crystal & symmetry & case & method & remark & result \\
\hline
wurtzite GaN with Sb on 4.17% of the cation sites & - & stress-free, one quasi-random Ga46Sb2N48 cell & HSE06 & the same calculation in r2SCAN+rVV10 missed its lab check & optical permittivity perpendicular to c 5.41; optical permittivity along c 5.56 \\
alpha-quartz SiO2 & - & pair made of B at the Si position and a Na interstitial defect, charge 0, atom: O with 1 B at 1.51 Å, 1 Si at 1.60 Å and 1 Na at 2.20 Å, 1.5 Å from the defect & HSE06 ΔSCF on r²SCAN geometries & such values missed their lab check & core-level O 1s binding-energy shift (relative to the perfect crystal) -0.88 eV \\
alpha-As2Se3 & - & Sn at the Se position, 4e position, CN = 2 (As), average neighbour distance 2.41 Å & r²SCAN+rVV10 & - & unpaired electrons (charge +2) 0.0; unpaired electrons (charge +1) 1; unpaired electrons (charge 0) 0.0; unpaired electrons (charge -1) 1; unpaired electrons (charge -2) 0.0; local moment on the Sn atom (charge +1, in its PAW sphere) 0.17 μB \\
C at the asymmetric 35.4° grain boundary (1 -4 1)/(-11 -4 5) (Σ27) in fcc Cu & - & lowest-energy structure located, 4.92 solutes per nm² & PBEsol & not checked against measurements; a lower structure may exist & segregation energy from its most stable site in bulk Cu (negative if bound) (mean per solute atom) -1.22 eV \\
bare a-InGaZnO4 & - & F atom (bonded to Xe, and to Ga of the surface) of intact adsorbed XeF2, θ = 0.86 nm⁻² & HSE06 ΔSCF on r²SCAN+rVV10 geometries & its lab check passed, but had no case like this; one small patch, and a learned potential made the glass; at best metastable, as a reacted form is lower; less sure, as electrons probably drifted into a level that the hole pulls down & core-level F 1s binding energy (from the vacuum level of the adsorbate-free surface, calibrated to one measured line) 691.33 eV \\
rutile GeO2 & P42/mnm & interstitial C, in the growth that favours it most, with chemical potentials relative to the elements of 0 eV for C & r²SCAN with HSE06 band edges & a lower state may be missing; an unsure finite-size correction; not checked against measurements & formation energy with Fermi level at valence band top (charge +4) -3.45 eV \\
a shorted capacitor of wurtzite Al0.67Sc0.33N (0001) on Ti-ended TiN(111) and under Ru(0001) & - & 8 cation planes thick, ordered alloy with zigzag chains of the rarer cation, rock-salt TiN and hcp Ru strained to fit the film, abrupt single-domain model, at the top electrode & RPBE on r²SCAN+rVV10 geometries & the same calculation in r2SCAN+rVV10 missed its lab check; the bottom electrode is strained by up to 5.6%; includes any change in the interface's bonding & change in the electron barrier on polarization switching (pointing away from the electrode minus toward it) -0.04 eV \\
OH⁻ attack on a Sn(OH)3-OSn(OH)3 cluster representing SnO2 with Sn–O bond rupture in aqueous medium & - & reactants plus 4 explicit H2O, etchant conc. 1 M, hydrolysis route & PBE0-D3(BJ)/SMD//B3LYP-D4 & this method missed its lab check; the metal has fewer neighbors than in many solids, so may react far more easily than its film; the metal may hold too few waters; ωB97M-V's barriers on metals are below measured ones; forms with a further bridge, which can be much lower, were left out & Gibbs energy barrier at 25 °C (largest rise from the reactants or any minimum reached first) 39.9 kJ/mol; log10 of the Eyring rate per bond in s⁻¹ (25 °C, 1 mol/L of etchant) 5.8 \\
an As dangling bond (backed by two Ga and one In) near the interface of Al2O3 on In0.5Ga0.5As(110) & - & 1.0 Å into the In0.5Ga0.5As from interface 1, the upper (110) face of In0.5Ga0.5As against Al2O3, total charge 0, reaction: As• + H2 → As-H + H & r2SCAN & one path at one site in one model; the released atom ends up bonded, not free; not checked against measurements & reaction energy from separated reactants to separated products 2.58 eV \\
Al-terminated θ-CuAl2(110) under a thin melt-quenched TaN layer & - & layer of 44 atoms per nm², mean of 2 samples, cut with its top layer 1.35 Å above the next (Al) layer, termination variant 1, 163 Å² surface cell & r²SCAN + Boltzmann transport & this method missed its lab check on pure metals; a learned potential made the layer & diffuseness 1 - p of electron scattering (share of drift momentum lost, 0 if specular) 0.825; added resistivity times thickness per surface of a thick film (averaged over current directions) 10.80 μΩ cm nm; added resistivity times thickness per surface of a thick film (current along [001]) 10.09 μΩ cm nm; added resistivity times thickness per surface of a thick film (current along [1-10]) 11.52 μΩ cm nm \\
AlN(0001), with NH2 on three in four of the top Al atoms and NH3 on the rest, carrying the product of N-H* + Ru(EtCp)2 → N-Ru(EtCp)* + EtCpH & - & reaction Ru(EtCp)* + H2 → RuH* + EtCpH, 1.00 nm² slab cell, gas phase at 10 Pa & transition-state theory on rev-vdW-DF2//r²SCAN+rVV10 & not checked against measurements; a structure isn't fully relaxed; the polar slab has an unscreened field; the precursor's own reaction is doubtful; the reference surface relaxed to a lower form & Arrhenius activation energy of desorption of the gaseous product (250 °C) 2.39 eV; log10 of the rate constant of desorption of the gaseous product in s⁻¹ (250 °C) -4.1 \\
InP & - & N at the P position, tetrahedral Td center with net charge 0 & r2SCAN & - & mean distance from N to 4 In neighbours (for the defect's N, 64-site cell, one k-point) 2.260 Å; net spin moment 0 μB \\
joint attack of HF and H3O⁺ on Si(OH)3-OTi(OH)3 (a cluster representing titanium silicate) that breaks the Si–O bond in water & - & with 3 extra waters treated explicitly, 1 mol L⁻¹ preassembled etchant, via an associative path other than the lowest path identified & r²SCAN-D4/SMD//B3LYP-D4 & this method missed its lab check; the metal has fewer neighbors than in many solids, so may react far more easily than its film; the metal may hold too few waters; forms with a further bridge, which can be much lower, were left out & Gibbs energy barrier at 25 °C (largest rise from the reactants or any minimum reached first) 37.5 kJ/mol \\
polar o-ZrO2 with 6.25% of the cations replaced by Pb and 3.12% of the O sites left vacant as compensation & - & stress-free, one Zr30Pb2O62 SQS, monodomain, 1 = long axis, 3 = polarization direction with fluorite as the nonpolar reference & PBEsol & not checked against measurements & piezoelectric constant d33 -2.1 pm/V; piezoelectric constant d31 -2.5 pm/V; piezoelectric constant d32 -4.5 pm/V; piezoelectric constant d15 -3.1 pm/V; piezoelectric constant d24 9.2 pm/V; piezoelectric constant d33,f of a clamped film (along c) -4.37 pm/V \\
a-GaZnO (Ga:Zn = 1:5) & - & Zn atom (neighbours O at 1.92, 2.04, 2.05 and 2.07 Å; nearest metal Zn at 2.84 Å; 3.98 Å from the defect) at an O vacancy (charge +1; the missing O was bonded to 1 Ga and 2 Zn; nearest metals Zn at 1.7 Å, Zn at 1.8 Å, Ga at 2.5 Å, Zn at 2.7 Å and Zn at 2.8 Å) & HSE06 on r²SCAN geometries & a learned potential made the glass; this form is never the stable one in HSE06 & net s spin on the atom (in its PAW sphere) 0.002 electrons; net p spin on the atom (in its PAW sphere) 0.000 electrons; net d spin on the atom (in its PAW sphere) 0.001 electrons \\
Si-terminated CoSi2(111) with subsurface interstitial B & - & 2.0 B nm⁻², minimum-energy subsurface site no deeper than 2.58 Å & r²SCAN+rVV10 on rescaled rev-vdW-DF2 geometries & the same calculation in rev-vdW-DF2 missed its lab check on pure metals; the thin clean slab is slightly more stable with its upper planes slid; metastable, as a structure with a displaced host atom lies over 1 eV lower & absorption energy (B taken from gaseous BH3 minus 3/2 H2, negative if exothermic) 1.09 eV; energy relative to B on the surface 1.31 eV \\
clean RuAl(110) surface & - & C atom (in CO; bonded to O, and to Ru of the surface) of reacted Co(CO)3(NO) (split into C2CoNO3 (on Al and Ru) and CO (on Ru)), θ = 1.00 nm⁻² & r²SCAN ΔSCF on r²SCAN+rVV10 geometries & not checked against measurements; other products may be lower & core-level C 1s binding-energy shift (relative to C bonded to O and Co in gaseous Co(CO)3(NO), after adding the adsorbate-free surface's work function) -3.50 eV; initial-state part of the C 1s shift (relative to C bonded to O and Co in gaseous Co(CO)3(NO), after adding the adsorbate-free surface's work function) -0.64 eV; final-state (screening) part of the C 1s shift (relative to C bonded to O and Co in gaseous Co(CO)3(NO), after adding the adsorbate-free surface's work function) -2.86 eV \\
amorphous Si3N4 with 4.3 NH2 and 4.3 NH per nm² & - & (cyclopentadienyl)tris(dimethylamido)hafnium adsorbed, 1.16 nm² cell & optB88-vdW//r²SCAN+rVV10 & not checked against measurements; a lower, reacted state exists; one patch of a glass that a learned potential made; the slab has a lower form & molecular adsorption energy (negative if bound) -1.28 eV \\
wurtzite Al0.67Sc0.33N doped with Si (18.8% of cation sites), charge-compensated by cation vacancies (6.25% of cation sites) & - & zero stress, one Al20Sc16Si9N48 special quasirandom structure (SQS) & HSE06 & - & longitudinal sound speed along c at open circuit 8.49 km/s \\
beta-Ga2O3 & C2/m & Mg on Ga's site, charge +1, spin 1, on the Ga site with 6 O at a mean 2.00 Å, about C1 symmetry, nucleus: Mg with 6 O at 1.99 to 2.15 Å, part of the defect, 2.15 Å from the atom with the most spin & PBEsol on HSE06 geometries & the isotropic part lacks core polarization & isotropic ²⁵Mg hyperfine coupling a 1.44 MHz; axial ²⁵Mg hyperfine coupling b (A∥ = a + 2b) 0.07 MHz \\
reaction [SiO2(OH)2]²⁻ + C2H6O2 ⇌ [SiO2(C2H5O2)(OH)]²⁻ + H2O in aqueous solution & - & ligand, in any protonation state: ethylene glycol & DLPNO-CCSD(T)/CBS//B3LYP-D4 plus ωB97M-V/SMD solvation with no outer waters & not checked against measurements, and ωB97M-V/SMD's mean absolute error on binding constants is 8.1 log units & log10 of the equilibrium constant at 25 °C 1.4 \\
Hf in place of one W atom 3.1 Å below the W(100) surface & - & - & BEEF-vdW on rescaled rev-vdW-DF2 geometries & the same calculation in rev-vdW-DF2 missed its lab check on pure metals & substitution energy (Hf taken from solid Hf, W returned to solid W) -0.16 eV; segregation energy (from the like site 4.6 Å deep, negative if this site is favored) -0.37 eV \\
V_O with 2 N substituting for 2 adjacent O, near the amorphous HfO2/amorphous In2O3 interface & - & in the amorphous In2O3, 2.4 Å away from interface 1 & r2SCAN & one site in one model; a metastable level in HSE06; the glass itself may hold the carrier; includes a wider rearrangement of the stack; the same calculation in HSE06 missed its lab check & transition level above valence band of amorphous In2O3 (+1/0) 0.80 eV \\
gaseous FeI(CO) & - & name: carbonyliodoiron & ωB97M-V//ωB97X-D3(BJ) & spin-contaminated & Fe 3d share of the extra electron's orbital in the relaxed anion 59 %; Fe 4s share of the extra electron's orbital in the relaxed anion 38 %; root-mean-square radius of the extra electron's orbital in the relaxed anion 1.5 Å \\